With r2SCAN+rVV10, we obtain for one NH3 molecule in densified non-crystalline SiO$_2$ (bottleneck of one cell, ring = 8 Si + 8 O, d(bottleneck center–nearest atom) = 1.74 Å in the unperturbed host, guest–host d$_{min}$ = 1.82 Å for H···O) (remark: the glass is a bond-switching model; one of the path's saddles is unconfirmed, so the barrier may be too low; a lower path may be missing) a hop length of 4.1 Å, a net displacement of the most displaced host atom in the barrier-crossing event of 0.6 Å, a single-jump E$_a$ from the less stable side (coarser settings) of 0.94 eV and a diffusion barrier of that individual hop from its more stable site, with coarser settings of 1.23 eV.
With r2SCAN meta-GGA, we obtain for fluorite AuAl2(110) with 16.3 O atoms per nm², deposited at random and annealed (mean of 2 samples, 153 Å² surface cell) (remark: not checked against measurements; the bare face reconstructs in this cell) a fraction of reflected electrons with conserved in-plane wavevector of 0.29 and an interband reflection probability of electrons of 0.50.
Calculations on a Zn atom (bonded to 4 O and 1 H; to 4 O without the defect; 2.14 Å from the defect) at interstitial H (charge -1; as H on metal; nearest metals Ga at 1.7 Å, Zn at 1.8 Å, Zn at 2.1 Å, Zn at 3.3 Å and Ga at 3.7 Å) in InGaZnO$_4$ (amorphous, low density, 5.53 g/cm³) with r2SCAN meta-GGA (remark: such values missed their lab check; a learned potential made the glass; usually not the lowest form at this charge; includes a lasting rearrangement of the glass) yield a ⁶⁷Zn NMR quadrupolar coupling parameter C_Q of 15.5 MHz and a η (EFG) of 0.73.
With r2SCAN+rVV10, we obtain for one H2O molecule in a-SiO_x with x = 1.75 (simulation cell: Si$_{40}$O$_{70}$) (bottleneck of one cell, ring = 11 Si + 9 O, d(bottleneck center–nearest atom) = 2.03 Å in the unperturbed host, guest–host d$_{min}$ = 1.68 Å for H···O) (remark: the glass is a bond-switching model) a hop length of 5.1 Å, a net displacement of the most displaced host atom in the barrier-crossing event of 0.1 Å, a single-jump E$_a$ from the less stable side (coarser settings) of 0.72 eV and a diffusion barrier of that individual hop from its more stable site, with coarser settings of 0.75 eV.
With DFT-LDA, we obtain for polar orthorhombic (Pca21) Hf0.5Zr0.5O2 with Ti on 6.25% of the cation sites ((001) film at -1% biaxial strain, one quasi-random Hf15Zr15Ti2O64 cell, lowest unconstrained path found for polarization reversal in 32 formula units) (remark: not checked against measurements; the path passes a structure below both polar states) a ferroelectric switching barrier of 32.6 meV per formula unit.
Calculations on clean c-TaN(100) substrate, distorted, after H$_2$S adsorption (not dissociated, surface concentration 0.65E14 cm-2) with r2SCAN+rVV10 (remark: the thin slab distorts; the surface is metastable, as it has a lower form; at best metastable, as a reacted form is lower in r2SCAN+rVV10) yield an E$_{def}$(surface) of 0.10 eV, an adsorbate contribution to the deformation energy of 0.00 eV, an E$_{int}$ between the deformed adsorbate and surface of -0.95 eV, a nonlocal correlation contribution to the adsorption energy (dispersion) of -0.23 eV, a ΔZPE_ads of 0.07 eV and a harmonic wavenumber of the highest-frequency adsorbate mode of 2574 cm⁻¹.
Calculations on Rh on Si's site paired with one Si vacancy in Rh2Si [Pnma] with r2SCAN meta-GGA (remark: not checked against measurements; a lower path may exist) yield an a-axis migration volume of 7.4 Å^3, a Vineyard attempt frequency along a of 10 THz and an imaginary mode frequency at the transition state (absolute value), hop along a of 5.4 THz.
Calculations on the transition state of the gas-phase ligand metathesis of MoF$_6$ with AlH$_3$ yielding MoHF$_5$ and AlH$_2$F (step 1 of 2 along the singlet reaction coordinate) with ωB97X-D3(BJ) yield a d(Al–F) for the bond formed by the reaction of 2.02 Å and a MBO(Al–F) for the bond formed during the reaction of 0.26.
With rev-vdW-DF2//r2SCAN+rVV10, we obtain for the reaction MoO2Br2 → MoOBr2(H)* + O* (in which its Mo-O bond parts, with what it took from the surface in brackets) on Si(100)-(2×1), with one H on each dimer atom (1.18 nm² cell) (remark: not checked against measurements) a final-state energy with products adsorbed, relative to reactants at infinite separation of -1.20 eV.
With rev-vdW-DF2, we obtain for breakdown of RhCl(PF₃)₂* into RhCl(PF₃)* and PF₃* on an Rh(111) surface carrying a preadsorbed Si layer of 10.2 atoms per nm² (surface cell area 1.57 nm²) (remark: this method missed its lab check on clean surfaces' barriers; the surface itself rearranges; only an estimate, as no saddle converged) an apparent activation energy relative to the gas-phase reactant of -3.30 eV.
Calculations on a surface O atom (bonded to 3 Ti, and to Hf of the adsorbate; 0.5 Å below the adsorbate-free surface's top heavy atom) beside the adsorbed product of the step HfCl4 → HfCl3* + Cl* on clean (101) face of TiO$_2$ in the anatase structure (surface coverage 0.86 nm⁻²) with PBEsol ΔSCF on r2SCAN+rVV10 geometries (remark: its lab check passed, but had no case like this; the product may have lower forms) yield an O 1s core ionization energy (relative to the vacuum level of the surface with no adsorbate, calibrated using one experimental peak) of 536.10 eV and a ΔE$_B$(O 1s) relative to the substrate line of 0.43 eV.
Calculations on NO adlayer on the Si-terminated WSi$_2$(112) surface (tetragonal phase) (surface cell area 1.24 nm²) with RPBE//rev-vdW-DF2 (remark: not checked against measurements) yield a coverage-averaged adsorption energy at 0.8/nm², per adsorbate, negative when stable of -1.87 eV.